| crystal | case | theory | remark | result |
|---|---|---|---|---|
| bare Cu(111) | reaction C8H17S* + H2O → OctSH + OH* at a full inhibitor layer of 1-octanethiol (bound by OctSH → C8H17S* + ½ H2; 6.1 per nm²), 1.48 nm² cell | optB88-vdW//r²SCAN+rVV10 | r2SCAN+rVV10 missed its lab check on layers' densities and losses; a higher saddle may lie on the way; a lower path may exist | transition-state energy referenced to the reactants at infinite separation 1.03 eV; maximum activation energy from any minimum along the reaction path 0.65 eV |
| clean W(110) | reaction HfCpCl3 → Hf(C5H5)Cl2* + Cl* (HfCpCl3 = trichloro(cyclopentadienyl)hafnium) at a full inhibitor layer of butanethiol (bound by BuSH → C4H9S* + ½ H2; 6.1 per nm²), less one molecule per cell,, 1.48 nm² cell | rev-vdW-DF2//r²SCAN+rVV10 | not checked against measurements; from a constrained structure, not a true saddle; the inhibitors move aside, over an unknown barrier; the reference layer relaxed to a lower form; the top may be a constrained point on the way into the layer | transition-state energy referenced to the reactants at infinite separation 1.54 eV |
| OH-terminated amorphous Al₂O₃ (7.2 OH nm⁻²) | reaction O-H* + WOCl4 → O-WOCl3* + HCl at a full inhibitor layer of (dimethylamino)trimethylsilane (bound by SiMe3(NMe2) + H* → SiC3H9* + C2H7N; 2.7 per nm²), 1.11 nm² cell | rev-vdW-DF2//r²SCAN+rVV10 | not checked against measurements; one patch of a glass that a learned potential made; the slab has a lower form | transition-state energy referenced to the reactants at infinite separation 0.75 eV; activation barrier from the adsorbed state 1.32 eV; TS energy on the inhibited surface relative to that on the uninhibited surface, each at its best site 1.84 eV; energy change of reaction from isolated reactants to adsorbed products 0.51 eV; reaction energy from the separated reactants to the separated products 0.48 eV |
| clean Ru(0001) | reaction [C4H9S]* + TaCl5 → Cl* + [C4H9S]TaCl4 at a full inhibitor layer of butanethiol (bound by BuSH → C4H9S* + ½ H2; 5.7 per nm²), 1.57 nm² cell | optB88-vdW//r²SCAN+rVV10 | not checked against measurements; from a constrained structure, not a true saddle; the top may be a constrained point on the way into the layer | transition-state energy referenced to the reactants at infinite separation 1.52 eV |
| aminated monoclinic HfO2(001), with 3.8 bridging NH2 and 3.8 bridging OH per nm² | reaction O-H* + MoCl5 → O-MoCl4* + HCl, 1.06 nm² cell | HSE06-D3(BJ)//r²SCAN+rVV10 | r2SCAN+rVV10 missed its lab check on barriers; the slab has a lower form | transition-state energy referenced to the reactants at infinite separation -1.54 eV; maximum activation energy from any minimum along the reaction path 1.13 eV |
| OH-terminated amorphous SiO₂ (4.1 OH nm⁻²) | reaction Ru(tmm)(CO)3 → Ru(tmm)(CO)2* + CO (Ru(tmm)(CO)3 = tricarbonyl(trimethylenemethane)ruthenium) at a full inhibitor layer of phenylphosphonic acid (bound by PhPO3H2 + OH* → PC6H6O3* + H2O; 3.4 per nm²), less one molecule per cell,, 1.45 nm² cell | HSE06-D3(BJ)//r²SCAN+rVV10 | not checked against measurements; a higher saddle may lie on the way; from a constrained structure, not a true saddle; one patch of a glass that a learned potential made; the constraint may raise the top; the slab has a lower form | transition-state energy referenced to the reactants at infinite separation 2.48 eV; activation barrier from the adsorbed state 3.35 eV; TS energy on the inhibited surface relative to that on the uninhibited surface, each at its best site 1.54 eV |
| amorphous Si₃N₄ with surface densities of 4.3 NH₂ and 4.3 NH per nm² | reaction N-H* + Mn(iPr-amd)2 → N-Mn(iPr-amd)* + HiPr-amd (Mn(iPr-amd)2 = bis(N,N'-diisopropylacetamidinato)manganese), 2.33 nm² cell | ωB97M-V//r²SCAN+rVV10 | r2SCAN+rVV10 missed its lab check on barriers; a higher saddle may lie on the way; its edge-sharing tetrahedra may be unusually reactive; one patch of a glass that a learned potential made; the slab has a lower form | transition-state energy referenced to the reactants at infinite separation -1.24 eV |
| Cu2O(100) with 5.6 bridging OH per nm² (a model of copper's native oxide), carrying the product of O-H* + CoCp2 → O-Co(C5H5)* + CpH | reaction Co(C5H5)* + H2 → CoH(C5H5)* + H* (with that H on an atom that held the fragment), 1.43 nm² cell | optB88-vdW//r²SCAN+rVV10 | not checked against measurements; a spin crossing wasn't calculated; the precursor's own reaction is doubtful | transition-state energy referenced to the reactants at infinite separation 0.47 eV |
| Si(100)-(2×1), with one NH2 and one H on each dimer, and every NH2 on the same side of the row | reaction Si-H* + MoCl5 → Si-Cl* + MoHCl4, 1.18 nm² cell | optB88-vdW//r²SCAN+rVV10 | r2SCAN+rVV10 missed its lab check on barriers | transition-state energy referenced to the reactants at infinite separation -0.70 eV |
| clean (100)-oriented TiN surface | reaction TiBr4 → TiBr3* + Br* at a full inhibitor layer of butanethiol (bound by BuSH → C4H9S* + ½ H2; 5.6 per nm²), less one molecule per cell,, 1.78 nm² cell | optB88-vdW//r²SCAN+rVV10 | not checked against measurements; an unconfirmed saddle; the inhibitors move aside, over an unknown barrier; the reference layer relaxed to a lower form | transition-state energy referenced to the reactants at infinite separation 0.57 eV; activation barrier from the adsorbed state 1.18 eV; TS energy on the inhibited surface relative to that on the uninhibited surface, each at its best site 3.55 eV |
| clean Mo(110) | reaction Si(NCO)4 → Si(NCO)3* + NCO* at a full inhibitor layer of aniline (bound by aniline → C6H6N* + ½ H2; 2.6 per nm²), less one molecule per cell,, 1.54 nm² cell | rev-vdW-DF2//r²SCAN+rVV10 | not checked against measurements | transition-state energy referenced to the reactants at infinite separation -2.76 eV; TS energy on the inhibited surface relative to that on the uninhibited surface, each at its best site 0.98 eV; energy change of reaction from isolated reactants to adsorbed products -2.85 eV |
| clean Co(0001) | reaction Ru(acac)2(CO)2 → C12H13O6Ru* + H* (by C-H scission; Ru(acac)2(CO)2 = bis(acetylacetonato)dicarbonylruthenium), 1.47 nm² cell | r²SCAN+rVV10 | this method missed its lab check on barriers; a higher saddle may lie on the way; an unconfirmed saddle | transition-state energy referenced to the reactants at infinite separation -2.02 eV |
| hydroxylated m-ZrO₂(-111), bridging OH coverage 4.5 nm⁻² | reaction Ru(acac)2(CO)2 → Ru(acac)2(CO)* + CO (Ru(acac)2(CO)2 = bis(acetylacetonato)dicarbonylruthenium), 1.33 nm² cell | ωB97M-V//r²SCAN+rVV10 | r2SCAN+rVV10 missed its lab check on barriers | transition-state energy referenced to the reactants at infinite separation 0.25 eV |
| bare tetragonal W2N(001), of the β-Mo2N type | reaction Ru(tmm)(CO)3 → C7H5O3Ru* + H* (by C-H scission, on the surface's metal atoms; Ru(tmm)(CO)3 = tricarbonyl(trimethylenemethane)ruthenium), 1.46 nm² cell | rev-vdW-DF2//r²SCAN+rVV10 | r2SCAN+rVV10 missed its lab check on barriers; its electronic state is in doubt; the slab has a lower form | transition-state energy referenced to the reactants at infinite separation -3.73 eV |
| clean Rh(111) | reaction [C6H6N]* + Ru(tmm)(CO)3 → [C6H6N]Ru(tmm)(CO)2* + CO (Ru(tmm)(CO)3 = tricarbonyl(trimethylenemethane)ruthenium) at a full inhibitor layer of aniline (bound by aniline → C6H6N* + ½ H2; 3.0 per nm²), less one molecule per cell,, 0.99 nm² cell | rev-vdW-DF2//r²SCAN+rVV10 | not checked against measurements; from a constrained structure, not a true saddle; its electronic state is in doubt; r2SCAN+rVV10's magnetism here may be an artefact | transition-state energy referenced to the reactants at infinite separation -0.15 eV; activation barrier from the adsorbed state 0.50 eV |
| hydroxyl-covered wurtzite ZnO(0001) (bridging OH coverage 5.6 nm⁻²) | reaction O-H* + HfCl4 → O-HfCl3* + HCl at a full inhibitor layer of aniline (bound by aniline + OH* → C6H6N* + H2O; 4.9 per nm²), less one molecule per cell,, 1.44 nm² cell | HSE06-D3(BJ)//r²SCAN+rVV10 | not checked against measurements; from a constrained structure, not a true saddle; the polar slab has an unscreened field; the reference layer relaxed to a lower form; the true top may be higher | transition-state energy referenced to the reactants at infinite separation 0.69 eV; activation barrier from the adsorbed state 1.40 eV; TS energy on the inhibited surface relative to that on the uninhibited surface, each at its best site 3.82 eV |